- monoclinic AlAsSe (space group P21/m): r2SCAN+D3(BJ) ΔHf -0.61 eV per atom
- orthorhombic Sn3SSeTe (space group Imm2): DFT (r2SCAN) ΔHf -0.33 eV per atom
- orthorhombic LaPt4Si (space group Cmmm): MACE-MPA-0 (machine-learned potential) ΔHf -0.91 eV per atom
- MgCd3S4 (space group I-42m): DFT (r2SCAN) ΔHf -1.01 eV per atom
- tetragonal Cu8Pb (space group I4/mmm): DFT (PBEsol) ΔHf 0.11 eV per atom
- Ca2Rh3Zn (space group R-3m): SOGGA ΔHf -0.37 eV per atom
- tetragonal YLuK2F8 (space group P4/mmm): DFT (r2SCAN) (remark: doubtful: it includes the strain energy of another functional's geometry) ΔHf -3.96 eV per atom
- orthorhombic Ru3Ga2B2 (space group Cmmm): optB88-vdW ΔHf -0.13 eV per atom
- Zr2STe3 (space group P-3m1): rev-vdW-DF2 ΔHf -1.08 eV per atom
- cubic HfFe4Zr (space group F-43m): DFT (LDA) (remark: doubtful) ΔHf -0.40 eV per atom
- hexagonal Ti6CuGa2 (space group P-62m): hybrid DFT (HSE06) ΔHf -0.25 eV per atom
- monoclinic Cd2Hf3O8 (space group C2/m): DFT (r2SCAN) ΔHf -3.02 eV per atom
- NbRh2Zn (space group Fm-3m): hybrid DFT (HSE06) (remark: doubtful: it includes the strain energy of another functional's geometry) ΔHf -0.67 eV per atom
- monoclinic YTiTa2O8 (space group P2): SevenNet-0 (machine-learned potential) ΔHf -3.07 eV per atom
- tetragonal Hf2Pd2GaBi (space group P-4m2): PET-OMat-S+D3(BJ) (machine-learned potential) ΔHf -0.52 eV per atom
- V2Pd3Zn (space group P4/mmm): PET-OMat-S (machine-learned potential) ΔHf -0.31 eV per atom
- monoclinic Eu2CN2Cl2 (space group C2/m): DFT (r2SCAN) ΔHf -1.79 eV per atom
- hexagonal SrLa2Ni3Ag3 (space group P-62m): DFT (PBEsol) ΔHf -0.13 eV per atom
- orthorhombic LaCrC2 (space group Amm2): PET-OMat-S (machine-learned potential) ΔHf -0.10 eV per atom
- triclinic CH2P4 (space group P1): DFT (LDA) (remark: doubtful: it includes the strain energy of another functional's geometry) ΔHf 0.29 eV per atom
- tetragonal CeIrAl4Ga2 (space group P4/mmm): hybrid DFT (HSE06) (remark: doubtful: it includes the strain energy of another functional's geometry) ΔHf -0.72 eV per atom
- rhombohedral RbBrF2 (space group R-3m): DFT (r2SCAN) ΔHf -1.93 eV per atom
- orthorhombic TaMo2BC (space group Pmc21): DFT (LDA) (remark: doubtful: it includes the strain energy of another functional's geometry) ΔHf -0.14 eV per atom
- Ti5V (space group Amm2): vdW-DF2 (remark: doubtful: it includes the strain energy of another functional's geometry) ΔHf 0.07 eV per atom